{"compound": "MgMoMn2B4 (magnesium molybdenum manganese boride)", "space_group": "Pmmm", "method": "SevenNet-l3i5 (machine-learned potential)", "VRH shear modulus G [GPa]": 92.33, "VRH Young's modulus [GPa]": 237.3, "Poisson's ratio (Voigt–Reuss–Hill average)": 0.285, "polycrystalline P-wave velocity [km s⁻¹]": 7.236, "aggregate shear-wave velocity V_S [km s⁻¹]": 3.967, "Debye characteristic temperature from elastic data [K]": 618.1}